{"formula": "clean (2 × 1) Si(001) surface", "case": "band of the Ge-Si stretch of SiH bonded to two Cl and Ge (one mode per cell) at the reacting site after the step SiH2Cl2(g) → SiHCl2* + H* (at neighbouring atoms of two dimers in one row (bare Ge and bare Ge)), 2.4 nm² cell", "xc": "DFT (PBEsol)", "remark": "not checked against measurements; the product may have lower forms; rough, from few k-points", "absolute IR intensity A per cell (E ∥ surface, both directions summed) [km/mol]": 5.0}
{"formula": "(0001) face of beta-Si3N4 carrying 6.0 NH2 sites and 6.0 NH sites per nm²", "case": "band of the twist of NH2 bonded to Hf and Si (mixed with the rock of NH2 bonded to Hf and Si; the lower in wavenumber of 2 such; 2 modes per cell) at the reacting site after the step N-HfCl3* + N2H4 → N-HfCl2(NHNH2)* + HCl (earlier: HfCl4 binds at N-H and loses Cl as HCl), 1.5 nm² cell", "xc": "r²SCAN+rVV10", "remark": "not checked against measurements; the product may have lower forms", "infrared band strength per cell for out-of-plane polarisation [km/mol]": 0.9}
{"formula": "(101) surface of α-cristobalite SiO2 with 4.9 Q³ silanols/nm²", "case": "band of the bend of OH bonded to Si (mixed with the Si-O stretch of OH bonded to Si; the 3rd highest in wavenumber of 4 such; one mode per cell) at the reacting site after the step O-H* + Si(nPr)(OMe)3 → O-Si(nPr)(OMe)2* + MeOH, 1.6 nm² cell", "xc": "r²SCAN+rVV10", "remark": "not checked against measurements; the product may have lower forms", "infrared band strength per cell for out-of-plane polarisation [km/mol]": 130}
{"formula": "InGaZnO4 (amorphous, surface OH: 6.9 nm⁻²)", "case": "band of the O-C stretch of CH2 bonded to C and O (mixed with the C-C stretch of CH3 bonded to C; 2 modes per cell) at the reacting site after the step O-H* + Si(OEt)4 → O-Si(OEt)3* + EtOH, 1.2 nm² cell", "xc": "r²SCAN+rVV10", "remark": "not checked against measurements; one small patch, and a learned potential made the glass; the product may have lower forms", "infrared band strength per cell for out-of-plane polarisation [km/mol]": 83}
{"formula": "AlN(10-10) with all Al on-top sites singly occupied by OH and all N on-top sites by H", "case": "band of the Al-O stretch of OH bonded to Al and Hf (one mode per cell) at the reacting site after the step O-H* + HfCl4 → O-HfCl3* + HCl, 0.9 nm² cell", "xc": "DFT (PBEsol)", "remark": "not checked against measurements; the product may have lower forms", "infrared band strength per cell for out-of-plane polarisation [km/mol]": 11}
{"formula": "hydroxylated (0001) surface of α-Al2O3 at a bridging OH coverage of 15.3 nm⁻²", "case": "band of the C-C stretch of CH2 bonded to C and Si (mixed with the C-C stretch of CH3 bonded to C; rock of CH3 bonded to C; the lower in wavenumber of 2 such; one mode per cell) at the reacting site after the step O-H* + Si(nPr)Cl3 → O-Si(nPr)Cl2* + HCl, 1.4 nm² cell", "xc": "DFT (PBEsol)", "remark": "not checked against measurements; the product may have lower forms; rough, from few k-points", "absolute IR intensity A per cell (E ∥ surface, both directions summed) [km/mol]": 9.2}
{"formula": "bare Cu(111)", "case": "band of the antisymmetric Ru-C stretch of CH bonded to two C and Ru (2 modes per cell) at the reacting site after the step RuCp2 → Ru(C5H5)* + C5H5*, 0.9 nm² cell", "xc": "r²SCAN+rVV10", "remark": "not checked against measurements; the product may have lower forms", "infrared band strength per cell for out-of-plane polarisation [km/mol]": 0.0}
{"formula": "Ru(0001)-(2×2)-O (hcp hollow, 1/4 ML)", "case": "band of the Hf-N stretch of N bonded to two C and Hf (mixed with the rock of CH3 bonded to N; the higher in wavenumber of 2 such; one mode per cell) at the reacting site after the step Hf(NMe2)4 → Hf(NMe2)3* + NMe2*, 1.0 nm² cell", "xc": "rev-vdW-DF2", "remark": "not checked against measurements; the product may have lower forms", "infrared band strength per cell for out-of-plane polarisation [km/mol]": 0.1}
{"formula": "clean p(2×2)-reconstructed Ge(100) surface with asymmetric dimers", "case": "band of the Ge-O stretch of O bonded to Ge and Mo (one mode per cell) at the reacting site after the step MoO2Cl2 → MoO2Cl* + Cl*, 1.3 nm² cell", "xc": "DFT (PBEsol)", "remark": "not checked against measurements; the product may have lower forms", "infrared band strength per cell for out-of-plane polarisation [km/mol]": 4.9}